compound; space group; theory; harmonic mean of the directional hole effective masses [m₀]
AlGaP2; P3m1, no. 156; r²SCAN+D3(BJ); 0.333